Simulation summary

dielectric-dependent range-separated hybrid r2SCAN run on Ti interstitial inside the layer of free-standing monolayer 1T-PtSe2 finished: stable defect charge q (EF = midgap) = 0.00 e, q_max (stable charge states) = 1 e, most negative stable charge state = -1 e
LAK on r2SCAN geometries run on amorphous 2:1:3 indium-gallium-zinc oxide, O atom (bonded to 1 In and 3 Zn; to 1 In, 1 Ga and 2 Zn without the defect; 3.84 Å from the defect) at an O vacancy (charge 0; the missing O was bonded to 1 In, 1 Ga and 2 Zn; nearest metals Zn at 1.7 Å, In at 1.7 Å, Ga at 2.0 Å, Zn at 2.4 Å and Zn at 3.5 Å) (remark: such values missed their lab check; a learned potential made the glass; it may ionize in a larger cell; includes a lasting rearrangement of the glass; the sign means little, as η is near 1) finished: oxygen-17 quadrupolar coupling C_Q = 1.41 MHz
DFT (r2SCAN) run on amorphous Ga-Zn oxide (Ga:Zn = 2:1), Ga atom (bonded to 4 O; 4.00 Å from the defect) at an O vacancy holding two H (charge 0; as two H on metals; the missing O was bonded to 3 Ga; nearest metals Ga at 1.6 Å, Ga at 2.2 Å, Ga at 3.1 Å, Zn at 3.2 Å and Ga at 3.3 Å) (remark: such values missed their lab check; a learned potential made the glass) finished: C_Q (e²qQ/h) of ⁷¹Ga = -15.0 MHz, EFG tensor asymmetry = 0.43
r2SCAN on r2SCAN+rVV10 geometries run on bare Mo(110), F atom (bonded to 3 Mo of the surface) of reacted SiF4 (split into F3Si (on Mo) and F (on Mo)), coverage 0.89 per nm² (remark: other products may be lower) finished: ground-state q_Bader(F) = -0.75 e, F Bader charge (core-hole state, incl. hole charge) = -0.09 e, screening electrons gained by the adsorbate with the core hole (Bader count, which overstates charge transfer) = 0.36
r2SCAN+rVV10 run on wurtzite AlN co-doped with Hf on 2.08% of cation sites and C on 2.08% of anion sites, zero pressure, one Al47HfCN47 SQS, single-domain state finished: clamped-ion piezoelectric stress constant e33 = -0.42 C/m2, internal-strain term of e33 = 2.15 C/m2, C33 (clamped-ion) = 465 GPa
r2SCAN on r2SCAN+rVV10 geometries run on pristine tungsten (110) substrate, N atom (bonded to H and 2 C, and to W of the surface) of intact adsorbed imidazole, coverage = 0.88/nm2 finished: ground-state q_Bader(N) = -1.17 e, N Bader charge (core-hole state, incl. hole charge) = -1.17 e, screening electrons gained by the adsorbate with the core hole (Bader count, which overstates charge transfer) = 0.71
scalar-relativistic r2SCAN run on isolated V⁰–Os⁰ atom pair, lowest electronic state found, classical scattering, repulsive part of the potential, Os projectile on a stationary V target, lab-frame energy (remark: not checked against measurements) finished: −(1/N)(dE/dx)_n at E = 473 eV = 610 eV Å², −(1/N)(dE/dx)_n at E = 1420 eV = 1230 eV Å², −(1/N)(dE/dx)_n at E = 4734 eV = 2400 eV Å², −(1/N)(dE/dx)_n at E = 14203 eV = 3930 eV Å²
hybrid DFT (HSE06) run on diamond cubic Si, substitutional magnesium (Mg_{Si}), charge +1, spin 3/2, about Td symmetry, nucleus: Si with 4 Si at 2.35 to 2.36 Å, 5.93 Å from the atom with the most spin, mean of 12 alike finished: N↑ − N↓ in the atom's Voronoi cell = 0.036 electrons, Ns↑ − Ns↓ in the atom's PAW sphere = 0.002 electrons, local p-channel spin population (PAW-sphere projection) = 0.015 electrons, integrated d spin density inside the atomic PAW sphere = 0.001 electrons
scalar-relativistic r2SCAN run on isolated As⁰–Ta⁰ atom pair, state: lowest found, energy reference: free atoms (remark: not checked against measurements) finished: interatomic potential at 0.35 Å = 8313.4 eV, interatomic potential at 0.4 Å = 5634.1 eV, interatomic potential at 0.45 Å = 3956.3 eV, interatomic potential at 0.5 Å = 2845.5 eV, interatomic potential at 0.6 Å = 1502.4 eV, interatomic potential at 0.7 Å = 824.3 eV
harmonic transition-state theory on optB88-vdW//rev-vdW-DF2 run on the reaction SiH2OCH(CH2N(CH3)2)(CH3)* → SiHOCH(CH2N(CH3)2)(CH3)* + H* on Ni/Si-terminated NiSi(010) (axes b < a < c) (remark: the same calculation in rev-vdW-DF2 missed its lab check on barriers; further bonds break past the saddle) finished: log10 of the forward rate coefficient in s⁻¹ at 200 °C = 10.7, log10 of the forward rate coefficient in s⁻¹ at 300 °C = 11.2, log10 of the forward rate coefficient in s⁻¹ at 400 °C = 11.6, lg(k_rev/s⁻¹) at 300 °C, site-normalised, unit coverages = 6.4
rev-vdW-DF2 run on Al(C2H5)3Br* + TiBr3* -> Al(C2H5)2Br* + Ti(C2H5)Br3* on γ-TiAl(110) with Al termination (remark: this method missed its lab check) finished: activation energy Ea (reference: reactants adsorbed separately) = 0.28 eV
r2SCAN+rVV10 run on AlN in the B4 (wurtzite) structure, (0001)-oriented film, +3% biaxial strain (remark: this method missed its lab check) finished: ε∞,⊥ = 4.28, high-frequency dielectric constant parallel to the c axis = 4.42
ωB97M-V/SMD//B3LYP-D4 run on the aqueous cleavage of the Zr-O bond of Zr(OH)2F-OZr(OH)3 (a cluster model of ZrO2) by HF with H3O⁺, 3 further explicit waters, etchant at 1 mol/L, its parts already together, a path on which the metal first binds the new group (remark: this method missed its lab check; the metal has fewer neighbors than in many solids, so may react far more easily than its film; the metal may hold too few waters; ωB97M-V's barriers on metals are below measured ones; forms with a further bridge, which can be much lower, were left out) finished: gas-phase electronic term ΔE‡_gas of the Gibbs energy of activation at 25 °C = 84.8 kJ/mol, implicit solvation term in ΔG‡ (25 °C) = -25.5 kJ/mol, ZPE contribution to ΔG‡ at 25 °C = -2.6 kJ/mol, thermal enthalpy contribution to the Gibbs free energy of activation at 25 °C = -1.2 kJ/mol, entropic contribution (−TΔS‡) to the Gibbs free energy of activation at 25 °C = 2.9 kJ/mol
r2SCAN+rVV10 run on H2O adsorbed on fluorinated bixbyite In2O3(111), with 10.1 F per nm², coverage 0.56 per nm², intact (remark: one of several forms of this termination; a bond of the surface opens) finished: q_ads (Bader, net) = 0.09 e, VL shift upon adsorption = -0.28 eV
ωB97M-V//ωB97X-D3(BJ) run on the gas-phase ion-pair formation e⁻ + IrFCl → IrF⁺ + Cl⁻ + e⁻ (remark: not checked against measurements) finished: thermochemical threshold at 0 K = 9.81 eV
RPBE//rev-vdW-DF2 run on CH3NCH2* → CH3NCH* + H* on the Si-terminated CoSi2(111) surface finished: energy barrier for the surface reaction from the adsorbed initial state = 0.65 eV, TS energy vs. gas-phase reactant = 0.11 eV